DFT results

r2SCAN meta-GGA predicts that a neutral Se monovacancy (site 3 of 3) in Pb$_3$Se$_2$Te in P2/m, no. 10 (supercell of 24 atoms) has an average outward displacement of the defect's nearest neighbors of -0.100 Å and a largest atomic shift in the host crystal of 0.116 Å.
sX-LDA gives a Cd substitutional on Ag in Sr$_2$AgGa$_3$Al$_4$ in P$\bar{4}$m2, no. 115 (site fraction 1/4) a density of states within about 0.4 eV of the Fermi energy of 0.237 states/eV per atom.
r2SCAN meta-GGA gives the (11-20) surface of PdAl4Si in R-3m (6.3 Å film) (remark: doubtful) a density of states within about 0.2 eV of the Fermi energy of 0.353 states/eV per atom.
DFT (PBEsol) gives a neutral Y monovacancy in Y$_2$RhGa$_6$ in P$\bar{3}$, no. 147 (relative to the pure elements, supercell of 27 atoms) an E$_{form}$ of 3.0 eV.
DFT (PBEsol) gives the (110) surface of ScHfCo2 in P4/mmm (8.8 Å film) an E$_{vac}$ − E$_F$ of 4.1 eV.
HISS gives the (11-20) surface of La2Ni2GeSi in P-6m2 (4.1 Å film) an E$_{vac}$ − E$_F$ of 3.7 eV.
r2SCAN+D4 gives the (010) surface plane of Mg$_2$Cd$_2$STe$_3$ in Cm, no. 8 (6.7 Å thick film) a calculated direct band gap of 2.434 eV.
TM predicts that a neutral Bi-on-Zr antisite defect (next to 3 Bi, 2 Ga and 10 Zr) in Zr$_{10}$Ga$_3$Bi$_3$ in P$\bar{6}$2m, no. 189 (supercell of 32 atoms) has a density of states within about 0.4 eV of the Fermi energy of 0.700 states/eV per atom.